H2O_ad on the molybdenum (110) facet already bearing Cp ligands at a surface density of 2.3 nm⁻² (in-plane cell area 1.75 nm²) was studied in rev-vdW-DF2, where its minimum bond length from adsorbed-species oxygen to surface molybdenum equals 2.38 Å and its O–H bond length in the adsorbate equals 0.99 Å.